First-principles data

a free-standing (011) film of 8 cation layers cut from polar orthorhombic (Pca21) ZrO2 (polar axis c, with 1 × (O replaced by 2 Cl) on each face per 38 Å² cell, faces named by its polarization as cut) was studied in r²SCAN+rVV10 (remark: not checked against measurements; the film left that phase as it relaxed, and what it became depends on the search), where its mean cation q<sub>Bader</sub> (cation layer 7 from the +P face) equals 2.67 e and its mean cation q<sub>Bader</sub> (cation layer 8 from the +P face) equals 2.60 e.
a t-HfO<sub>2</sub> (112) slab in vacuum (P42/nmc, 7 cation layers) (pristine surface, indexed using lattice parameters 3.6, 3.6 and 5.2 Å) was studied in r²SCAN+rVV10 (remark: not checked against measurements; the film left that phase as it relaxed, and what it became depends on the search), where its average Bader charge on the cations of cation plane 7, counting from the surface of higher vacuum energy equals 2.59 e.